Calculated properties

* In4Ba7 (P-6m2): r²SCAN magnetic moment 0.0 μB/atom